Calculated properties

TiSb₂O₆F₂ in P3̄m1 | SevenNet-0+D3(BJ) (machine-learned potential) (remark: doubtful: it relaxed to a cell whose proportions differ from the given one's by over 8%; without LO-TO splitting) | top optical phonon 905 cm-1
CuCoSnS4 in Imma | PET-OMat-S (machine-learned potential) (remark: without LO-TO splitting) | top optical phonon 377 cm-1